- TiTa5W6 [No. 12], V_Ta^{×} defect (site 2 of 3), 24-site supercell, all Δμ = 0 relative to the elemental phases: DFT (r2SCAN) formation energy 4.99 eV
- Nb2AuC [No. 166], Nb_i^{×} defect, 28-site supercell, all Δμ = 0 relative to the elemental phases: PET-OMAD-S (machine-learned potential) formation energy 2.19 eV
- PtPdNi2Si2 [No. 99], Pd_Si^{×} defect (next to 4 Ni, 4 Pd and 1 Pt), 24-site supercell, all Δμ = 0 relative to the elemental phases: hybrid DFT (HSE06) (remark: doubtful: it includes the strain energy of another functional's geometry) formation energy 3.44 eV
- Sr3Lu4O9 [R3], neutral Lu-on-Sr antisite (site 1 of 3), 32-atom cell, from the pure elements: MACE-MPA-0 (machine-learned potential) formation energy -1.36 eV
- In2Ga3N5 [No. 119], Ga_i^{×} defect, 50-site supercell, all Δμ = 0 relative to the elemental phases: PET-OMAD-S (machine-learned potential) formation energy 4.62 eV
- WMo3Ru12 [No. 187], V_Ru^{×} defect (next to 3 Mo, 8 Ru and 1 W), 48-site supercell, all Δμ = 0 relative to the elemental phases: DFT (r2SCAN) formation energy 2.74 eV
- Mo3VS6Se2 [P3m1], neutral Mo vacancy (site 2 of 3), 36-atom cell, from the pure elements: r2SCAN+D3(BJ) (remark: doubtful: it includes the strain energy of another functional's geometry) formation energy 6.11 eV
- TaRuB [Pmma], neutral Ta vacancy (11-fold site), 36-atom cell, from the pure elements: DFT (r2SCAN) formation energy 3.49 eV